{"formula": "polar orthorhombic (Pca21) ZrO2 with Gd on 6.25% of the cation sites and compensating vacancies on 1.56% of the O sites", "case": "(001) film at -2% biaxial strain, one quasi-random Zr30Gd2O63 cell", "xc": "DFT-PBEsol", "remark": "not checked against measurements", "cell parameter a [Å]": 5.157, "unit-cell parameter b [Å]": 4.975, "unit-cell parameter c [Å]": 5.184}
{"formula": "rutile-type TiO2", "case": "(111) film at +2% biaxial strain, space group C2, the ideal rutile cell's axes a ≤ b", "xc": "DFT-PBEsol", "remark": "not checked against measurements; functionals give different space groups", "lattice parameter along the a axis [Å]": 4.659, "b lattice parameter [Å]": 4.659, "c-axis length [Å]": 2.939, "volume per f.u. [Å^3]": 31.88, "largest absolute difference between a cell angle and 90° [degrees]": 1.2}
{"formula": "sphalerite-structure AlN:Er (33.3 at.% of cations)", "case": "stress-free, one quasi-random Al32Er16N48 cell", "xc": "r2SCAN+rVV10", "remark": "not checked against measurements", "cell parameter a [Å]": 4.634}
{"formula": "wurtzite AlN with Ca on 25% of the cation sites and Ta on 12.5% of the cation sites", "case": "stress-free, one quasi-random Al30Ca12Ta6N48 cell", "xc": "DFT-HSE06", "remark": "not checked against measurements", "cell parameter a [Å]": 3.315, "unit-cell parameter c [Å]": 5.205}
{"formula": "beryllium-doped wurtzite Zn0.67Mg0.33O (8.33% of cation sites)", "case": "stress-free, one quasi-random Zn28Mg16Be4O48 cell", "xc": "DFT (LDA)", "remark": "not checked against measurements", "cell parameter a [Å]": 3.162, "unit-cell parameter c [Å]": 5.043}
{"formula": "ZnO (wurtzite)", "case": "(0001) film at +1% biaxial strain", "xc": "DFT (LDA)", "remark": "not checked against measurements", "cell parameter a [Å]": 3.219, "unit-cell parameter c [Å]": 5.099}
{"formula": "lutetium-doped wurtzite GaN (8.33% of cation sites)", "case": "(0001) film at +3% biaxial strain, one quasi-random Ga44Lu4N48 cell", "xc": "r2SCAN+rVV10", "remark": "not checked against measurements", "cell parameter a [Å]": 3.318, "unit-cell parameter c [Å]": 5.105}
{"formula": "wurtzite AlN co-doped with Sr (8.33% of cation sites) and Ti (8.33% of cation sites)", "case": "stress-free, one quasi-random Al40Sr4Ti4N48 cell", "xc": "DFT-HSE06", "remark": "not checked against measurements", "cell parameter a [Å]": 3.193, "unit-cell parameter c [Å]": 5.057}
{"formula": "TiO2 in the rutile structure with Sn occupying 1 of the Ti sites in 8 formula units", "case": "(110) film at -2% biaxial strain, space group C2/m, the ideal rutile cell's axes a ≤ b", "xc": "DFT-PBEsol", "remark": "not checked against measurements", "lattice parameter along the a axis [Å]": 4.613, "b lattice parameter [Å]": 4.613, "c-axis length [Å]": 2.914, "volume per f.u. [Å^3]": 30.99, "largest absolute difference between a cell angle and 90° [degrees]": 1.8}
{"formula": "ytterbium-doped wurtzite GaN (4.17% of cation sites)", "case": "stress-free, one quasi-random Ga46Yb2N48 cell", "xc": "DFT-HSE06", "remark": "not checked against measurements", "cell parameter a [Å]": 3.208, "unit-cell parameter c [Å]": 5.199}
{"formula": "perovskite-phase SrHfO3", "case": "(111) film at -2% biaxial strain, space group P21/c, pseudocubic axes a ≤ b ≤ c", "xc": "r2SCAN+rVV10", "remark": "not checked against measurements", "lattice parameter along the a axis [Å]": 4.036, "b lattice parameter [Å]": 4.048, "c-axis length [Å]": 4.048, "volume per f.u. [Å^3]": 66.06, "average bond angle at the anions bridging octahedra [degrees]": 156.4, "largest absolute difference between a cell angle and 90° [degrees]": 1.5}
{"formula": "rutile-structured TiO2 with 2 scandium substituted for titanium and 1 missing oxygen atom per 8 formula units", "case": "lowest arrangement found, (110) film at 0% biaxial strain, space group Imm2, the ideal rutile cell's axes a ≤ b", "xc": "DFT (LDA)", "remark": "not checked against measurements; for one orientation of the dopants", "lattice parameter along the a axis [Å]": 4.598, "b lattice parameter [Å]": 4.598, "c-axis length [Å]": 3.025, "volume per f.u. [Å^3]": 31.92, "largest absolute difference between a cell angle and 90° [degrees]": 3.3}
{"formula": "ZrO2 in space group Pca2₁ (No. 29)", "case": "(111) film at 0% biaxial strain", "xc": "DFT-r2SCAN", "remark": "not checked against measurements", "cell parameter a [Å]": 5.286, "unit-cell parameter b [Å]": 5.072, "unit-cell parameter c [Å]": 5.097}
{"formula": "Y-doped layered hexagonal Al0.75Sc0.25N (8.33% of cation sites, layers held flat)", "case": "clamped to the wurtzite phase's (0001) plane at +3% biaxial strain, one quasi-random Al32Sc12Y4N48 cell", "xc": "r2SCAN+rVV10", "remark": "not checked against measurements", "cell parameter a [Å]": 3.382, "unit-cell parameter c [Å]": 4.427}
{"formula": "polar orthorhombic (Pca21) HfO2", "case": "(101) film at -1% biaxial strain", "xc": "r2SCAN+rVV10", "remark": "not checked against measurements", "cell parameter a [Å]": 5.229, "unit-cell parameter b [Å]": 4.968, "unit-cell parameter c [Å]": 5.039}
{"formula": "calcium-doped wurtzite ZnO (25% of cation sites)", "case": "(0001) film at 0% biaxial strain, one quasi-random Zn36Ca12O48 cell", "xc": "r2SCAN+rVV10", "remark": "not checked against measurements", "cell parameter a [Å]": 3.370, "unit-cell parameter c [Å]": 5.202}
{"formula": "polar orthorhombic (Pca2_1) ZrO2, Ce on 6.25% of cation sites, dopants filling adjacent cation planes in turn, planes normal to the polar phase's c axis", "case": "stress-free, Zr30Ce2O64 cell", "xc": "DFT-PBEsol", "cell parameter a [Å]": 5.274, "unit-cell parameter b [Å]": 5.079, "unit-cell parameter c [Å]": 5.097}
{"formula": "perovskite SrTiO3:Mg,Ta (1 Mg_Ti + 2 Ta_Ti per 8 f.u.)", "case": "lowest arrangement found, stress-free, space group P4, pseudocubic axes a ≤ b ≤ c", "xc": "DFT (LDA)", "remark": "not checked against measurements", "lattice parameter along the a axis [Å]": 3.869, "b lattice parameter [Å]": 3.869, "c-axis length [Å]": 3.930, "volume per f.u. [Å^3]": 58.83, "average bond angle at the anions bridging octahedra [degrees]": 169.4}
{"formula": "rocksalt-structured GaN with 4.17% of its cation sites taken by Ca and 2.08% by Nb", "case": "stress-free, one quasi-random Ga45Ca2NbN48 cell", "xc": "DFT-PBEsol", "remark": "not checked against measurements", "cell parameter a [Å]": 4.257}
{"formula": "zinc blende Zn0.67Mg0.33O with Ge on 2.08% of the cation sites and compensating vacancies on 2.08% of the cation sites", "case": "stress-free, one quasi-random Zn30Mg16GeO48 cell", "xc": "DFT-r2SCAN", "remark": "not checked against measurements", "cell parameter a [Å]": 4.557}
{"formula": "perovskite KTaO3", "case": "stress-free, space group Pm-3m, pseudocubic axes a ≤ b ≤ c", "xc": "DFT (LDA)", "remark": "this method missed its lab check", "lattice parameter along the a axis [Å]": 3.957, "b lattice parameter [Å]": 3.957, "c-axis length [Å]": 3.957, "volume per f.u. [Å^3]": 61.97}
{"formula": "purple plague (AuAl2)", "sg": "Fm-3m", "xc": "RPBE", "unit-cell edge length a [Å]": 6.100, "experiment": "a = 6.01 Å (fluorite type)"}
{"formula": "Gd- and F-doped o-HfO2 (Pca2₁), Gd on 6.25% of cation sites and F on 3.12% of anion sites", "case": "stress-free, one quasi-random Hf30Gd2O62F2 cell", "xc": "DFT-r2SCAN", "remark": "not checked against measurements", "cell parameter a [Å]": 5.272, "unit-cell parameter b [Å]": 5.059, "unit-cell parameter c [Å]": 5.090}
{"formula": "boron-doped wurtzite GaN (6.25% of cation sites)", "case": "stress-free, one quasi-random Ga45B3N48 cell", "xc": "DFT-HSE06", "remark": "not checked against measurements", "cell parameter a [Å]": 3.144, "unit-cell parameter c [Å]": 5.116}